Calculated properties

r²SCAN run on Cs2NaYbCl6 [Fm-3m], +2.4% biaxial strain in the (001) plane, other dimensions held finished: electron band mass = 1.35 m_e